First-principles data

Formula & Space group & Case & Theory & Remark & Result \\
\hline
LaPdSn2 & Cmcm & structure optimized with r2SCAN, axes chosen so that b > c > a & LAK & - & ρλ along the a axis at constant λ 16.6 ×10⁻¹⁶ Ω m²; ρλ along the b axis at constant λ 30.7 ×10⁻¹⁶ Ω m²; ρλ along the c axis at constant λ 15.7 ×10⁻¹⁶ Ω m²; resistivity × mean free path (constant MFP, based on direction-averaged conductivity) 19.2 ×10⁻¹⁶ Ω m² \\
LaPtSn & P-62m & r2SCAN structure & hybrid DFT (HSE06) & - & ρλ along the a axis at constant λ 75.5 ×10⁻¹⁶ Ω m²; ρλ along the c axis at constant λ 26.0 ×10⁻¹⁶ Ω m²; resistivity × mean free path (constant MFP, based on direction-averaged conductivity) 46.2 ×10⁻¹⁶ Ω m² \\
LaAuSn & P63mc & relaxed using the r2SCAN functional & DFT (PBEsol) & its Fermi surface is small, so slight doping could change this greatly & ρλ along the a axis at constant λ 153 ×10⁻¹⁶ Ω m²; ρλ along the c axis at constant λ 299 ×10⁻¹⁶ Ω m²; resistivity × mean free path (constant MFP, based on direction-averaged conductivity) 183 ×10⁻¹⁶ Ω m² \\
TaNiTe2 & Pmna & r2SCAN structure, axes c < b < a & DFT (r2SCAN) & without dispersion, so weakly bound layers or chains may lie too far apart & ρλ along the a axis at constant λ 78.7 ×10⁻¹⁶ Ω m²; ρλ along the b axis at constant λ 109 ×10⁻¹⁶ Ω m²; ρλ along the c axis at constant λ 17.4 ×10⁻¹⁶ Ω m²; resistivity × mean free path (constant MFP, based on direction-averaged conductivity) 37.8 ×10⁻¹⁶ Ω m² \\
Sr3Al2Sn2 & Immm & relaxed using the r2SCAN functional, a the shortest axis and c the longest & LAK & - & ρλ along the a axis at constant λ 30.1 ×10⁻¹⁶ Ω m²; ρλ along the b axis at constant λ 36.5 ×10⁻¹⁶ Ω m²; ρλ along the c axis at constant λ 304 ×10⁻¹⁶ Ω m²; resistivity × mean free path (constant MFP, based on direction-averaged conductivity) 47.0 ×10⁻¹⁶ Ω m² \\
θ-CuAl2 & I4/mcm & r2SCAN structure & DFT (PBEsol) & - & ρλ along the a axis at constant λ 8.14 ×10⁻¹⁶ Ω m²; ρλ along the c axis at constant λ 6.63 ×10⁻¹⁶ Ω m²; resistivity × mean free path (constant MFP, based on direction-averaged conductivity) 7.57 ×10⁻¹⁶ Ω m² \\
LuZnSn2 & P4/nmm & relaxed using the r2SCAN functional & DFT (r2SCAN) & - & ρλ along the a axis at constant λ 12.4 ×10⁻¹⁶ Ω m²; ρλ along the c axis at constant λ 20.1 ×10⁻¹⁶ Ω m²; resistivity × mean free path (constant MFP, based on direction-averaged conductivity) 14.2 ×10⁻¹⁶ Ω m² \\
Al4Ca & I4/mmm & - & TASK & not checked against measurements & ρλ along the a axis at constant λ 17.9 ×10⁻¹⁶ Ω m²; ρλ along the c axis at constant λ 37.5 ×10⁻¹⁶ Ω m²; orientation-averaged ρ₀λ figure of merit in the constant-mean-free-path approximation 21.6 ×10⁻¹⁶ Ω m² \\
K3Hg11 & Immm & relaxed using the r2SCAN functional, a the shortest axis and c the longest & hybrid DFT (HSE06) & - & ρλ along the a axis at constant λ 25.1 ×10⁻¹⁶ Ω m²; ρλ along the b axis at constant λ 32.0 ×10⁻¹⁶ Ω m²; ρλ along the c axis at constant λ 29.8 ×10⁻¹⁶ Ω m²; resistivity × mean free path (constant MFP, based on direction-averaged conductivity) 28.7 ×10⁻¹⁶ Ω m² \\
Hf2Cd & I4/mmm & r2SCAN structure & DFT (r2SCAN) & - & ρλ along the a axis at constant λ 15.5 ×10⁻¹⁶ Ω m²; ρλ along the c axis at constant λ 22.2 ×10⁻¹⁶ Ω m²; resistivity × mean free path (constant MFP, based on direction-averaged conductivity) 17.2 ×10⁻¹⁶ Ω m² \\
bcc metallic lithium & - & relaxed using the r2SCAN functional & LAK & - & ρλ at constant λ 9.66 ×10⁻¹⁶ Ω m² \\
TiP-type HfAs & P63/mmc & r2SCAN structure & LAK & - & ρλ along the a axis at constant λ 23.7 ×10⁻¹⁶ Ω m²; ρλ along the c axis at constant λ 41.3 ×10⁻¹⁶ Ω m²; resistivity × mean free path (constant MFP, based on direction-averaged conductivity) 27.6 ×10⁻¹⁶ Ω m² \\
Mg2Au & Pnma & r2SCAN structure, axes b < a < c & hybrid DFT (HSE06) & - & ρλ along the a axis at constant λ 11.8 ×10⁻¹⁶ Ω m²; ρλ along the b axis at constant λ 10.1 ×10⁻¹⁶ Ω m²; ρλ along the c axis at constant λ 10.1 ×10⁻¹⁶ Ω m²; resistivity × mean free path (constant MFP, based on direction-averaged conductivity) 10.6 ×10⁻¹⁶ Ω m² \\
BaMg4Si3 & P4/mmm & relaxed using the r2SCAN functional & LAK & its Fermi surface is small, so slight doping could change this greatly & ρλ along the a axis at constant λ 189 ×10⁻¹⁶ Ω m²; ρλ along the c axis at constant λ 327 ×10⁻¹⁶ Ω m²; resistivity × mean free path (constant MFP, based on direction-averaged conductivity) 220 ×10⁻¹⁶ Ω m² \\
Mg3TiNi2 & Fd-3m & r2SCAN structure & DFT (PBEsol) & - & ρλ at constant λ 22.8 ×10⁻¹⁶ Ω m² \\
LaNiSn & Pnma & r2SCAN-optimized geometry with lattice parameters b < c < a & LAK & - & ρλ along the a axis at constant λ 19.7 ×10⁻¹⁶ Ω m²; ρλ along the b axis at constant λ 21.3 ×10⁻¹⁶ Ω m²; ρλ along the c axis at constant λ 33.0 ×10⁻¹⁶ Ω m²; resistivity × mean free path (constant MFP, based on direction-averaged conductivity) 23.4 ×10⁻¹⁶ Ω m² \\
Ru2Al3 & I4/mmm & r2SCAN structure & LAK & - & ρλ along the a axis at constant λ 13.8 ×10⁻¹⁶ Ω m²; ρλ along the c axis at constant λ 31.9 ×10⁻¹⁶ Ω m²; resistivity × mean free path (constant MFP, based on direction-averaged conductivity) 17.1 ×10⁻¹⁶ Ω m² \\
ZrCu5 & F-43m & r2SCAN structure & hybrid DFT (HSE06) & - & ρλ at constant λ 11.0 ×10⁻¹⁶ Ω m² \\
Pd2Be & I4/mmm & - & r²SCAN+SOC & not checked against measurements & ρλ along the a axis at constant λ 8.73 ×10⁻¹⁶ Ω m²; ρλ along the c axis at constant λ 10.1 ×10⁻¹⁶ Ω m²; orientation-averaged ρ₀λ figure of merit in the constant-mean-free-path approximation 9.14 ×10⁻¹⁶ Ω m² \\
body-centered tetragonal indium & - & - & RPBE & not checked against measurements & ρλ along the a axis at constant λ 8.04 ×10⁻¹⁶ Ω m²; ρλ along the c axis at constant λ 7.98 ×10⁻¹⁶ Ω m²; orientation-averaged ρ₀λ figure of merit in the constant-mean-free-path approximation 8.02 ×10⁻¹⁶ Ω m² \\
Hf5GaSn3 & P63/mcm & relaxed using the r2SCAN functional & DFT (r2SCAN) & - & ρλ along the a axis at constant λ 29.7 ×10⁻¹⁶ Ω m²; ρλ along the c axis at constant λ 12.6 ×10⁻¹⁶ Ω m²; resistivity × mean free path (constant MFP, based on direction-averaged conductivity) 20.4 ×10⁻¹⁶ Ω m² \\
MgNiGe & Pnma & - & r²SCAN+SOC & not checked against measurements & ρλ along the a axis at constant λ 21.6 ×10⁻¹⁶ Ω m²; ρλ along the b axis at constant λ 9.93 ×10⁻¹⁶ Ω m²; ρλ along the c axis at constant λ 15.2 ×10⁻¹⁶ Ω m²; orientation-averaged ρ₀λ figure of merit in the constant-mean-free-path approximation 14.1 ×10⁻¹⁶ Ω m² \\
D022 vanadium trialuminide & - & D0₂₂ phase & LAK & not checked against measurements & ρλ along the a axis at constant λ 121 ×10⁻¹⁶ Ω m²; ρλ along the c axis at constant λ 65.3 ×10⁻¹⁶ Ω m²; orientation-averaged ρ₀λ figure of merit in the constant-mean-free-path approximation 94.1 ×10⁻¹⁶ Ω m² \\
NaAuSn & Pnma & DFT-r2SCAN optimised structure, b0 < a0 < c0 & DFT (PBEsol) & - & ρλ along the a axis at constant λ 35.9 ×10⁻¹⁶ Ω m²; ρλ along the b axis at constant λ 19.3 ×10⁻¹⁶ Ω m²; ρλ along the c axis at constant λ 23.3 ×10⁻¹⁶ Ω m²; resistivity × mean free path (constant MFP, based on direction-averaged conductivity) 24.5 ×10⁻¹⁶ Ω m² \\
SrRh2P2 & I4/mmm & r2SCAN structure & hybrid DFT (HSE06) & - & ρλ along the a axis at constant λ 14.5 ×10⁻¹⁶ Ω m²; ρλ along the c axis at constant λ 15.8 ×10⁻¹⁶ Ω m²; resistivity × mean free path (constant MFP, based on direction-averaged conductivity) 14.9 ×10⁻¹⁶ Ω m² \\
PdBe12 & I4/mmm & relaxed using the r2SCAN functional & DFT (PBEsol) & - & ρλ along the a axis at constant λ 25.1 ×10⁻¹⁶ Ω m²; ρλ along the c axis at constant λ 15.4 ×10⁻¹⁶ Ω m²; resistivity × mean free path (constant MFP, based on direction-averaged conductivity) 20.8 ×10⁻¹⁶ Ω m² \\
Ni2AuSn4 & R-3m & relaxed using the r2SCAN functional & LAK & - & ρλ along the a axis at constant λ 11.3 ×10⁻¹⁶ Ω m²; ρλ along the c axis at constant λ 29.5 ×10⁻¹⁶ Ω m²; resistivity × mean free path (constant MFP, based on direction-averaged conductivity) 14.2 ×10⁻¹⁶ Ω m² \\
CuAu3 & Pm-3m & - & r²SCAN+SOC & not checked against measurements & ρλ at constant λ 11.0 ×10⁻¹⁶ Ω m² \\
Bi3Se4 & R-3m & relaxed using the r2SCAN functional & DFT (PBEsol) & without dispersion, so weakly bound layers or chains may lie too far apart & ρλ along the a axis at constant λ 24.8 ×10⁻¹⁶ Ω m²; ρλ along the c axis at constant λ 95.1 ×10⁻¹⁶ Ω m²; resistivity × mean free path (constant MFP, based on direction-averaged conductivity) 32.9 ×10⁻¹⁶ Ω m² \\
HfCoP & Pnma & DFT-r2SCAN optimised structure, b0 < a0 < c0 & DFT (r2SCAN) & its Fermi surface is small, so slight doping could change this greatly & ρλ along the a axis at constant λ 212 ×10⁻¹⁶ Ω m²; ρλ along the b axis at constant λ 109 ×10⁻¹⁶ Ω m²; ρλ along the c axis at constant λ 164 ×10⁻¹⁶ Ω m²; resistivity × mean free path (constant MFP, based on direction-averaged conductivity) 150 ×10⁻¹⁶ Ω m² \\
scandium digermanide & Cmcm & - & RPBE & not checked against measurements & ρλ along the a axis at constant λ 13.7 ×10⁻¹⁶ Ω m²; ρλ along the b axis at constant λ 17.9 ×10⁻¹⁶ Ω m²; ρλ along the c axis at constant λ 9.74 ×10⁻¹⁶ Ω m²; orientation-averaged ρ₀λ figure of merit in the constant-mean-free-path approximation 13.0 ×10⁻¹⁶ Ω m² \\
HfRuP & P-62m & - & DFT (PBEsol) & not checked against measurements; the lattice has imaginary phonons at 295 K in one or more functionals & ρλ along the a axis at constant λ 33.2 ×10⁻¹⁶ Ω m²; ρλ along the c axis at constant λ 7.51 ×10⁻¹⁶ Ω m²; orientation-averaged ρ₀λ figure of merit in the constant-mean-free-path approximation 15.5 ×10⁻¹⁶ Ω m² \\